{"formula": "amorphous multicomponent oxide with In, Ga and Zn cations in a mole ratio of 1:1:2", "case": "Zn atom (neighbours O at 1.97, 2.01, 2.01 and 2.05 Å; H at 1.76 Å; nearest metal Zn at 2.97 Å; 1.76 Å from the defect) at interstitial H (charge 0; as H on metal; nearest metals Zn at 1.8 Å, Zn at 2.4 Å, Zn at 2.4 Å, Zn at 2.7 Å and Zn at 3.1 Å)", "xc": "DFT (r2SCAN)", "remark": "a learned potential made the glass; the isotropic part lacks core polarization; this form is never the stable one in HSE06", "⁶⁷Zn Fermi contact coupling constant [MHz]": -60.6, "principal ⁶⁷Zn hyperfine coupling constant of smallest magnitude [MHz]": -42.2, "intermediate-magnitude principal component of the zinc-67 hyperfine interaction [MHz]": -63.8, "largest-magnitude principal value of the ⁶⁷Zn hyperfine tensor [MHz]": -75.7}
{"formula": "amorphous oxide of In and Zn in the atomic ratio 1:3", "case": "Zn atom (neighbours O at 1.95, 1.98, 2.01 and 2.34 Å; nearest metal Zn at 2.79 Å; 2.11 Å from the defect) at an O vacancy (charge +1; the missing O was bonded to 1 In and 3 Zn; nearest metals In at 1.9 Å, Zn at 2.0 Å, Zn at 2.1 Å, Zn at 2.3 Å and Zn at 3.4 Å)", "xc": "HSE06 on r2SCAN geometries", "remark": "not checked against measurements; a learned potential made the glass; it may ionize in a larger cell; the isotropic part lacks core polarization; this form is never the stable one in HSE06", "⁶⁷Zn Fermi contact coupling constant [MHz]": 41.7, "principal ⁶⁷Zn hyperfine coupling constant of smallest magnitude [MHz]": 39.4, "intermediate-magnitude principal component of the zinc-67 hyperfine interaction [MHz]": 39.9, "largest-magnitude principal value of the ⁶⁷Zn hyperfine tensor [MHz]": 45.7}
{"formula": "amorphous Ga-Zn oxide (Ga:Zn = 1:5)", "case": "Zn atom (neighbours O at 1.94, 1.94 and 2.00 Å; nearest metal Ga at 2.96 Å; 1.93 Å from the defect) at an O vacancy (charge +1; the missing O was bonded to 1 Ga and 2 Zn; nearest metals Ga at 1.8 Å, Zn at 1.9 Å, Zn at 2.6 Å, Zn at 2.8 Å and Zn at 2.9 Å)", "xc": "DFT (r2SCAN)", "remark": "not checked against measurements; a learned potential made the glass; the isotropic part lacks core polarization; this form is never the stable one in HSE06", "⁶⁷Zn Fermi contact coupling constant [MHz]": 73.3, "principal ⁶⁷Zn hyperfine coupling constant of smallest magnitude [MHz]": 64.9, "intermediate-magnitude principal component of the zinc-67 hyperfine interaction [MHz]": 68.4, "largest-magnitude principal value of the ⁶⁷Zn hyperfine tensor [MHz]": 86.5}
{"formula": "amorphous multicomponent oxide with In, Ga and Zn cations in a mole ratio of 1:3:2", "case": "Zn atom (neighbours O at 2.01, 2.02, 2.09 and 2.10 Å; H at 1.94 Å; nearest metal Ga at 2.89 Å; 1.94 Å from the defect) at interstitial H (charge 0; as H on metal; nearest metals Zn at 1.9 Å, In at 2.2 Å, Ga at 2.2 Å, Ga at 3.1 Å and Ga at 3.3 Å)", "xc": "HSE06 on r2SCAN geometries", "remark": "a learned potential made the glass; the structure isn't a minimum in HSE06; the isotropic part lacks core polarization; this form is never the stable one in HSE06", "⁶⁷Zn Fermi contact coupling constant [MHz]": -16.9, "principal ⁶⁷Zn hyperfine coupling constant of smallest magnitude [MHz]": -9.5, "intermediate-magnitude principal component of the zinc-67 hyperfine interaction [MHz]": -19.6, "largest-magnitude principal value of the ⁶⁷Zn hyperfine tensor [MHz]": -21.7}
{"formula": "amorphous InGaZnO4 (cooled at 3 K/ps)", "case": "Zn atom (neighbours O at 1.97, 2.01, 2.05 and 2.06 Å; nearest metal Zn at 2.79 Å; 4.61 Å from the defect) at an O vacancy (charge +1; the missing O was bonded to 1 Ga and 3 Zn; nearest metals Ga at 1.9 Å, Zn at 2.1 Å, Zn at 2.8 Å, Zn at 3.1 Å and Ga at 3.3 Å)", "xc": "LAK on r2SCAN geometries", "remark": "not checked against measurements; a learned potential made the glass; it may ionize in a larger cell; the isotropic part lacks core polarization; this form is never the stable one in HSE06", "⁶⁷Zn Fermi contact coupling constant [MHz]": 13.5, "principal ⁶⁷Zn hyperfine coupling constant of smallest magnitude [MHz]": 12.7, "intermediate-magnitude principal component of the zinc-67 hyperfine interaction [MHz]": 13.1, "largest-magnitude principal value of the ⁶⁷Zn hyperfine tensor [MHz]": 14.7}
{"formula": "amorphous oxide of Ga and Zn in the atomic ratio 2:1", "case": "Zn atom (neighbours O at 1.88, 1.92, 2.00 and 2.12 Å; nearest metal Ga at 2.81 Å; 7.08 Å from the defect) at an O vacancy holding one H (charge 0; as H on metal; the missing O was bonded to 2 Ga and 1 Zn; nearest metals Zn at 1.8 Å, Ga at 1.8 Å, Ga at 2.4 Å, Ga at 3.0 Å and Ga at 3.3 Å)", "xc": "LAK on r2SCAN geometries", "remark": "not checked against measurements; a learned potential made the glass; the isotropic part lacks core polarization; this form is never the stable one in HSE06", "⁶⁷Zn Fermi contact coupling constant [MHz]": 17.4, "principal ⁶⁷Zn hyperfine coupling constant of smallest magnitude [MHz]": 16.7, "intermediate-magnitude principal component of the zinc-67 hyperfine interaction [MHz]": 16.8, "largest-magnitude principal value of the ⁶⁷Zn hyperfine tensor [MHz]": 18.7}
{"formula": "amorphous oxide of In and Zn in the atomic ratio 2:1", "case": "Zn atom (neighbours O at 1.94, 2.01, 2.02 and 2.07 Å; H at 1.72 Å; nearest metal Zn at 2.99 Å; 1.72 Å from the defect) at interstitial H (charge 0; as H on metal; nearest metals Zn at 1.7 Å, Zn at 2.4 Å, In at 2.8 Å, In at 3.1 Å and Zn at 3.2 Å)", "xc": "LAK on r2SCAN geometries", "remark": "a learned potential made the glass; the structure isn't a minimum in HSE06; the isotropic part lacks core polarization; this form is never the stable one in HSE06", "⁶⁷Zn Fermi contact coupling constant [MHz]": -31.4, "principal ⁶⁷Zn hyperfine coupling constant of smallest magnitude [MHz]": -11.5, "intermediate-magnitude principal component of the zinc-67 hyperfine interaction [MHz]": -34.8, "largest-magnitude principal value of the ⁶⁷Zn hyperfine tensor [MHz]": -47.9}
{"formula": "amorphous oxide of In and Zn in the atomic ratio 5:1", "case": "Zn atom (neighbours O at 1.93, 1.97, 2.00 and 2.13 Å; nearest metal Zn at 3.00 Å; 4.0 Å from the defect) at interstitial H (charge 0; as H on metal; nearest metals Zn at 1.7 Å, In at 2.1 Å, In at 3.0 Å, In at 3.1 Å and In at 3.2 Å)", "xc": "DFT (r2SCAN)", "remark": "a learned potential made the glass; the structure isn't a minimum in HSE06; the isotropic part lacks core polarization; this form is never the stable one in HSE06", "⁶⁷Zn Fermi contact coupling constant [MHz]": -10.6, "principal ⁶⁷Zn hyperfine coupling constant of smallest magnitude [MHz]": -4.6, "intermediate-magnitude principal component of the zinc-67 hyperfine interaction [MHz]": -13.0, "largest-magnitude principal value of the ⁶⁷Zn hyperfine tensor [MHz]": -14.2}